DFT results

- OH-terminated amorphous InGaZnO4 (6.9 OH nm⁻²), surface O atom (bonded to Ga, and to Sn of the adsorbate; 0.7 Å above the adsorbate-free surface's top heavy atom) beside the adsorbed product of the step O-H* + O-Sn(NMe2)3* → (O)2Sn(NMe2)2* + HNMe2 (earlier: Sn(NMe2)4 binds at O-H and loses NMe2 as HNMe2), adsorbate coverage of 0.86 per nm²: r²SCAN+rVV10 (remark: one small patch, and a learned potential made the glass; the surface is metastable, as it has a lower form; the product may have lower forms) O-Ga bond distance 1.80 Å, O–Sn(ads) bond length 2.01 Å
- OH-terminated amorphous SiO2 (4.1 OH nm⁻²), C atom (in C6H18N3Ta; bonded to 3 H and N; one of 6 alike) of the adsorbed product of the step O-H* + O-Ta(NMe2)4* → (O)2Ta(NMe2)3* + HNMe2 (earlier: Ta(NMe2)5 binds at O-H and loses NMe2 as HNMe2), adsorbate coverage of 0.69 per nm²: PBEsol ΔSCF on r²SCAN+rVV10 geometries (remark: not checked against measurements; one small patch, and a learned potential made the glass; the surface is metastable, as it has a lower form; the product may have lower forms) C 1s binding energy shift with respect to C bonded to 3 H and N in gaseous pentakis(dimethylamido)tantalum 0.20 eV
- a-HfO2/a-InGa3Zn2O8 stack, added Al atom (bonded to 5 O at 1.80 to 1.94 Å; 1.2 Å into the amorphous InGa3Zn2O8 from the interface) at Al on Ga's site with added H (charge +1; 1.4 Å into the amorphous InGa3Zn2O8 from the interface) in a stack: r²SCAN ΔSCF on HSE06 geometries (remark: atoms' shifts narrowly missed their lab check; one small model of the interface) Al 2p core-electron binding energy (CEBE) relative to Ev of amorphous InGa3Zn2O8, after one-point calibration to experiment 72.62 eV
- bare Ta(110), surface Ta atom (bonded to 10 Ta, and to Cl of the adsorbate; 0.1 Å above the adsorbate-free surface's top heavy atom; one of 6 alike) beside reacted SiCl4 (split into ClSi (on Ta) and 3 × Cl (on Ta)), coverage 0.81 per nm²: r²SCAN ΔSCF on r²SCAN+rVV10 geometries (remark: its lab check passed, but had no case like this; other products may be lower) EB(Ta 4f7/2) (EF = 0, calibrated to one experimental line) 22.03 eV, Ta 4f7/2 relative binding energy (substrate line set to zero) 0.46 eV, initial-state contribution to the substrate-referenced tantalum 4f7/2 binding-energy shift 0.53 eV, core-hole screening contribution to the Ta 4f7/2 BE shift relative to the substrate signal -0.07 eV
- OH-terminated amorphous Ta2O5 (4.7 OH nm⁻²), surface O atom (bonded to 2 Ta, and to Al of the adsorbate; 1.9 Å below the adsorbate-free surface's top heavy atom) beside the adsorbed product of the step O-H* + AlCl3 → O-AlCl2* + HCl, adsorbate coverage of 0.79 per nm²: HSE06 ΔSCF on r²SCAN+rVV10 geometries (remark: its lab check passed, but had no case like this; one small patch, and a learned potential made the glass; the surface is metastable, as it has a lower form; the product may have lower forms) O 1s core-level binding energy (CLBE, from the surface's pre-adsorption vacuum level, aligned to one measured peak) 535.28 eV, O 1s relative binding energy (substrate line set to zero) -0.03 eV
- O vacancy near the interface of SiO2 on the polar faces of Al0.25Ga0.75N, 5.8 Å deep in a-SiO2 on N-face Al0.25Ga0.75N (000-1), interface 2, 2 Si neighbours: DFT-HSE06 (remark: one site in one model; a nearby site is lower; a lower state of another sort isn't counted; not converged with the cell's size; this method missed its lab check) energy of the +2/0 transition level relative to the valence-band edge of Al0.25Ga0.75N 1.27 eV, (+2/0) charge transition level below the CBM of Al0.25Ga0.75N 2.45 eV, thermodynamic charge-state transition energy (+2/0) measured from the valence band top of amorphous SiO2 2.10 eV, depth of the (+2/0) defect level below the conduction band edge of amorphous SiO2 5.37 eV
- reaction Al(C2H5)3* → Al(C2H5)2* + C2H5* on Al-terminated θ-CuAl2(001) precovered with 2.2 Me-amd per nm², 1.83 nm² cell, Me-amd: N,N'-dimethylacetamidinate: r²SCAN+rVV10//rev-vdW-DF2 (remark: the same calculation in rev-vdW-DF2 missed its lab check on clean surfaces' barriers; the layer has a lower arrangement that the search missed; the barrier may be too high, as the path starts above the reactants' lowest state; the saddle has no imaginary mode on a rigid slab; the layer rearranges into a higher form than its reference, and a lower one may exist) apparent activation barrier, referenced to the gas-phase reactant -0.92 eV
- amorphous In-Ga-Zn oxide (In:Ga:Zn = 2:1:1), O atom (bonded to 1 In, 2 Ga and 1 Zn; 3.08 Å from the defect) at interstitial H (charge +1; as a hydroxyl; nearest metals Ga at 2.3 Å, In at 2.6 Å, In at 2.8 Å, Ga at 3.1 Å and In at 3.2 Å): DFT-r2SCAN (remark: not checked against measurements; a learned potential made the glass; includes a lasting rearrangement of the glass; without the cell's charged background, about 0.2 eV higher per unit of positive charge; with the core hole its sign may differ) O 1s binding energy shift in the initial-state approximation, relative to the O mean in the pristine film 0.82 eV, defect-induced initial-state shift in the O 1s binding energy of the same atom -0.10 eV
- a-Ga-Zn-O (cation ratio Ga:Zn = 2:1), Zn atom (bonded to 4 O; 3.06 Å from the defect) at interstitial H (charge +1; as a hydroxyl; nearest metals Zn at 2.4 Å, Ga at 2.4 Å, Ga at 2.5 Å, Zn at 2.6 Å and Ga at 2.7 Å): LAK on r²SCAN geometries (remark: such values missed their lab check; a learned potential made the glass) ⁶⁷Zn NMR quadrupolar coupling parameter C_Q -9.8 MHz
- tetragonal polymorph of HfO2 (P42/nmc) with 6.25% of its cation sites taken by Sr and 12.5% by Ta, fully relaxed Hf26Ta4Sr2O64 supercell, one special quasi-random structure: r²SCAN+rVV10 (remark: the tetragonal cell is distorted, and is tetragonal only on average) Bader charge of Ta (average) 3.03 e, Bader charge of Hf (average) 2.74 e, Bader charge of Sr (average) 1.59 e, Bader charge of O (average) -1.35 e
- ZrSiO4 in I41/amd, no. 141, nitrogen–yttrium complex (N_O–Y_Zr), charge-state-specific ground-state geometry: DFT-r2SCAN (remark: not checked against measurements) relaxation volume in charge state 0 10.7 Å3
- initially bare MgO(100), after replacing 5.7 O per nm² by 2 Br each, reaction O(surface) + 2 HBr(g) → 2 Br(surface) + H2O(g), 1.41 nm² cell: HSE06//r²SCAN+rVV10 (remark: not checked against measurements; a rebuilt layer, which a real surface needn't reach) average reaction energy from 2.8 per nm² to this coverage -0.62 eV
- Ta(CH3)3Cl2 adsorbed on Si-terminated TaSi2(10-12) precovered with 17.7 Ta per nm², 1.53 nm² of surface per periodic cell: RPBE//rev-vdW-DF2 (remark: the same calculation in rev-vdW-DF2 missed its lab check on clean surfaces; the surface itself rearranges; it may split as it lands; the layer has a lower arrangement that the search missed) adsorption energy ΔE_ads (exothermic negative) -3.45 eV, shift in adsorption energy vs. the clean surface (positive if weaker) -4.33 eV
- amorphous In-Ga-Zn-O (In:Ga:Zn = 3:1:1), O atom (bonded to 2 In and 1 Ga; 2.99 Å from the defect) at an O vacancy holding one H (charge +1; as H on metal; the missing O was bonded to 3 In; nearest metals In at 2.0 Å, In at 2.1 Å, In at 2.3 Å, Zn at 2.8 Å and Ga at 3.3 Å): HSE06 on r²SCAN geometries (remark: such values missed their lab check; a learned potential made the glass; includes a lasting rearrangement of the glass) C_Q(¹⁷O) 4.91 MHz
- a-In-Ga-O (cation ratio In:Ga = 2:1), O atom (bonded to 4 In; 3.49 Å from the defect) at interstitial H (charge +1; as a hydroxyl; nearest metals In at 2.6 Å, In at 2.6 Å, In at 2.8 Å, Ga at 2.8 Å and Ga at 3.0 Å): LAK on r²SCAN geometries (remark: such values missed their lab check; a learned potential made the glass; the sign means little, as η is near 1) C_Q(¹⁷O) -1.81 MHz
- the reaction Ni(EtCp)2* → Ni(EtCp)* + (EtCp)* on Ni/Si-terminated NiSi(111) precovered with 5.2 Cl per nm², 1.54 nm² cell: harmonic transition-state theory on RPBE//rev-vdW-DF2 (remark: the layer rearranges into a higher form than its reference, and a lower one may exist; the search may have missed a lower arrangement of the layer; a lower path may have been missed; any barrier to entering the layer is left out; DFT didn't follow the whole path; the saddle is mainly another motion than the bond's breaking; may be too fast, as any rise to the separated fragments isn't counted) log10 γ (reaction probability per gas-phase collision with the surface, no blocking by the layer, 300 °C) -27.7
- second intermediate in the aqueous cleavage of the Ge-Ge bond of Ge(GeH3)(OH)2-GeH3 (a cluster model of germanium) by OH⁻, 2 further explicit waters, etchant at 1 mol/L, associative path; at this point: with the bond broken and a new group on the center: ωB97M-V/SMD//B3LYP-D4 IAO charge on the central Ge atom 1.34 e, IAO-derived partial atomic charge on the Ge being displaced -0.39 e
- Ti3SiC2 in P63/mmc, no. 194, hydrogen trapped by the silicon vacancy, H in 3-fold Ti coordination: DFT-r2SCAN lowest of the three local vibrational mode energies of H (host atoms fixed) 124 meV, H LVM energy (middle of 3 modes, fixed host) 143 meV, energy of the highest of the three local vibrational modes of H in a frozen host lattice 143 meV
- diamond-cubic Ge in Fd-3m, no. 227, bismuth–carbon complex (Bi_Ge–C_Ge), at the measured lattice, charge 0, spin 1/2, about C3v symmetry, nucleus: Ge with 4 Ge at 2.43 to 2.45 Å, 6.61 Å from the atom with the most spin, mean of 3 alike: DFT-HSE06 (remark: the isotropic part lacks core polarization) germanium-73 hyperfine tensor eigenvalue closest to zero -5.56 MHz, ⁷³Ge hyperfine principal value A2 (ordered by magnitude) -5.96 MHz, ⁷³Ge principal hyperfine coupling constant (largest in magnitude) -7.66 MHz
- non-defective Si-O bond near the SiO2-on-GaN interface (polar faces), 1.4 Å into the amorphous SiO2 from interface 2, the N face, (000-1), of GaN against SiO2, total charge 0, reaction: Si-O + H2 → Si-H + H-O: r²SCAN + harmonic transition-state theory (remark: one path at one site in one model; the bonds that change differ from those named; may include a change elsewhere in the stack; only H's modes are counted; no tunnelling; not checked against measurements) forward-rate isotope ratio, H over D, at T = 125 °C 1.1, forward-rate isotope ratio, H over D, at T = 400 °C 1.6, reverse H/D kinetic isotope effect at 125 °C 3.5, reverse H/D kinetic isotope effect at 400 °C 2.4
- Al4Ca in I4/mmm, no. 139, defect formed when N substituted on the Al site rearranges, starting from the Al site at Wyckoff position 4d: r²SCAN + defect scattering theory (remark: not checked against measurements; a host atom left its site as it relaxed) isotropic average of the dilute-limit defect resistivity per at.% 45.1 μΩ cm per at.%, dρ_0,a/dc (c → 0) 25.2 μΩ cm per at.%, dilute-limit defect resistivity per at.% for current along c 84.9 μΩ cm per at.%
- MeOH adsorbed on bare anatase TiO2(001), coverage 0.78 per nm², reacted: split into CH3O (on Ti) and H (on O), 1 O-H bond opened: HSE06-D3//r²SCAN+rVV10 (remark: the real surface's reconstruction is left out; the surface is metastable, as it has a lower form; other products may be lower) reactive chemisorption energy, gas-phase reference (negative = exothermic) -2.41 eV
- a bilayer of GaSe-type GaInS2 (S-Ga-In-S from the bottom) midway between AbbA BccB and AbbA CaaC stacking, sites lettered from the bottom, anions in capitals: DFT (LDA) (remark: not checked against measurements) relative energy with respect to AbbA BccB stacking 18.33 meV per unit cell, vertical separation between the closest atomic planes of neighboring layers 3.049 Å, electrostatic potential jump from the vacuum below to the vacuum above -727.1 mV
- Co in P63/mmc, no. 194, F_i diffusion, FM spin configuration: PBEsol on rescaled RPBE geometries (remark: not checked against measurements) migration barrier for 3D diffusion without ZPE correction 0.56 eV, activation energy for three-dimensional migration including RPBE zero-point energy 0.55 eV